Calculated properties

Calculations on InCrCl₆ (space group No. 5) with r2SCAN+rVV10 yield a shear modulus of 11 GPa and a Young's modulus of 28 GPa.
With GGA-PBEsol, we obtain for β-DyAl₃ a shear modulus of 65 GPa and a Young's modulus of 155 GPa.
Calculations on Hf₆Zr₃N (space group No. 193) with r²SCAN yield a shear modulus of 63 GPa and a Young's modulus of 160 GPa.
Calculations on NiCu₈ (space group No. 139) with r²SCAN yield a shear modulus of 63 GPa and a Young's modulus of 168 GPa.
With r2SCAN+rVV10, we obtain for TiMoRe2 (space group Fm-3m) a shear modulus of 150 GPa and a Young's modulus of 386 GPa.
With r²SCAN, we obtain for HfGe (space group No. 71) a shear modulus of 44 GPa and a Young's modulus of 117 GPa.
Calculations on AlTaO₄ (space group No. 12) with r²SCAN yield a shear modulus of 88 GPa and a Young's modulus of 229 GPa.
Calculations on Sm₂Se₂S (space group No. 62) with r2SCAN+rVV10 yield a shear modulus of 43 GPa and a Young's modulus of 109 GPa.
With r2SCAN+rVV10, we obtain for Na₃Zn₂O₄ (space group No. 58) a shear modulus of 39 GPa and a Young's modulus of 98 GPa.
Calculations on Ni₄Pt₅ (space group No. 139) with r²SCAN yield a shear modulus of 91 GPa and a Young's modulus of 241 GPa.
Calculations on LaMg₆Zn₂ (space group No. 123) with r²SCAN yield a shear modulus of 24 GPa and a Young's modulus of 62 GPa.
With r²SCAN, we obtain for Ti₁₀CuSn₆ (space group No. 162) a shear modulus of 45 GPa and a Young's modulus of 119 GPa.
Calculations on PrFeCo₄ (space group No. 187) with r²SCAN yield a shear modulus of 47 GPa and a Young's modulus of 126 GPa.
With r²SCAN, we obtain for melilite-type Ba₂ZnGe₂O₇ a shear modulus of 36 GPa and a Young's modulus of 94 GPa.
With r²SCAN, we obtain for Y₁₂Ni₆Cd (space group No. 204) a shear modulus of 26 GPa and a Young's modulus of 68 GPa.
With r2SCAN+rVV10, we obtain for CsSb₂Se₄ (space group No. 2) a shear modulus of 12 GPa and a Young's modulus of 31 GPa.
With r²SCAN, we obtain for Pt₁₁CuGe₂₄ (space group No. 10) a shear modulus of 59 GPa and a Young's modulus of 154 GPa.
With r²SCAN, we obtain for BaPd₅As₃ (space group No. 63) a shear modulus of 37 GPa and a Young's modulus of 100 GPa.
Calculations on Sr₃Al₂O₆ (space group No. 148) with r2SCAN+rVV10 yield a shear modulus of 53 GPa and a Young's modulus of 135 GPa.
Calculations on MnGe₃S₈F₄₈ (space group No. 12) with r2SCAN+rVV10 yield a shear modulus of 6 GPa and a Young's modulus of 16 GPa.
Calculations on ε-In₂S₃ with r²SCAN yield a shear modulus of 28 GPa and a Young's modulus of 75 GPa.
With r²SCAN, we obtain for AuCu3-type ScIn₃ a shear modulus of 24 GPa and a Young's modulus of 65 GPa.
Calculations on Na3InF6 (space group P21/c) with r2SCAN+rVV10 yield a shear modulus of 24 GPa and a Young's modulus of 62 GPa.
With r²SCAN, we obtain for YSn₃ (space group No. 63) a shear modulus of 38 GPa and a Young's modulus of 94 GPa.
With r2SCAN+rVV10, we obtain for RbSbSe₂ (space group No. 2) a shear modulus of 11 GPa and a Young's modulus of 27 GPa.
Calculations on Ca₅Ga₂Bi₆ (space group No. 55) with r2SCAN+rVV10 yield a shear modulus of 23 GPa and a Young's modulus of 58 GPa.
With r2SCAN+U, we obtain for UMoO5 (space group Pcca) a shear modulus of 69 GPa and a Young's modulus of 182 GPa.
With r2SCAN+rVV10, we obtain for orthorhombic BiSbSe3 (space group Pnma) a shear modulus of 12 GPa and a Young's modulus of 32 GPa.
With r²SCAN, we obtain for Ni3ZnSi2 (space group P1) a shear modulus of 78 GPa and a Young's modulus of 205 GPa.
With LDA, we obtain for La₃Te₂S (space group No. 164) a shear modulus of 31 GPa and a Young's modulus of 82 GPa.
Calculations on Mg₆Cu₂In (space group No. 71) with r²SCAN yield a shear modulus of 24 GPa and a Young's modulus of 61 GPa.
With r²SCAN, we obtain for TaGa (space group No. 63) a shear modulus of 79 GPa and a Young's modulus of 207 GPa.